Cu<sub>3</sub>Ba<sub>2</sub>O<sub>5</sub>(010) surface [Immm, orthorhombic], 3.9 Å thick layer by HISS (remark: doubtful: it includes the strain energy of another functional's geometry) → surface energy σ 0.5 J/m²
NiPt<sub>2</sub>Mg(100) surface [I4/mmm, tetragonal], 3.9 Å thick layer by DFT (PBEsol) (remark: doubtful) → density of states N(E) averaged over approximately E<sub>F</sub> ± 0.2 eV 0.876 states/eV per atom
ordered GaP<sub>0.6</sub>Sb<sub>0.4</sub> [Imm2, orthorhombic], substitutional Sn impurity at the P site (site 1 of 2), substitution level 1/9 by r2SCAN meta-GGA → lattice parameter along the a axis 4.067 Å, unit-cell edge length b 20.41 Å, cell parameter along the c axis 5.761 Å, avg. dopant–NN distance (4 neighbors) 2.576 Å, atomic volume change ΔΩ/Ω<sub>0</sub> 2.346 %
hexagonal FeGe, substitutional Re impurity at the Ge site (site 2 of 2), substitution level 1/18 by HSE06 hybrid DFT → density of states N(E) averaged over approximately E<sub>F</sub> ± 0.4 eV 0.337 states/eV per atom, spin polarisation near the Fermi level -2.65 %, total magnetization of the cell 44.19 μB, highest spin magnetic moment among all atomic sites 2.669 μB
La<sub>2</sub>STe<sub>2</sub>(110) surface [Cmc2<sub>1</sub>, orthorhombic], 8.7 Å thick layer by r2SCAN meta-GGA → E<sub>vac</sub> − E<sub>CBM</sub> 3.6 eV
NbZr<sub>3</sub>C<sub>2</sub>N<sub>2</sub> [R-3m, rhombohedral], neutral Zr antisite on the Nb site, supercell size: 32 atoms by r²SCAN+SOC → density of states N(E) averaged over approximately E<sub>F</sub> ± 0.4 eV 0.297 states/eV per atom
Rb2Co2NiS4 [Fmmm] by vdW-DF2 → highest spin magnetic moment among all atomic sites 0.896 μB
Au<sub>2</sub>Ni(001) surface [C2/m, monoclinic], 20.1 Å thick layer by EAM (force field) → surface energy σ 1.1 J/m²